Calculated properties

Crystal, Symmetry, Functional, E_f [eV per atom]
Mn6Sr4SO16, Fmm2, PBE+U, -2.32